PET-OMat-S (machine-learned potential) run on AlTlS2 (space group P63/mmc), Mn_Al, sublattice concentration 1/8 finished: substitution energy E_sub = 1.23 eV